## polycrystalline C54 TiSi2 interconnect line with no liner, trench twice as deep as wide, 295 K, diffuse walls, grains as long as the conductor is wide
r²SCAN + a Boltzmann-Landauer line model results
remark: not checked against measurements; some of the line model's inputs missed their lab checks
resistivity from phonon scattering: 11.0 μΩ cm
resistivity added by wall scattering (10 nm wide trench): 9.11 μΩ cm
resistivity added by wall scattering (20 nm wide trench): 4.41 μΩ cm
resistivity added by grain-boundary scattering (10 nm wide trench): 20.6 μΩ cm
resistivity added by grain-boundary scattering (20 nm wide trench): 10.3 μΩ cm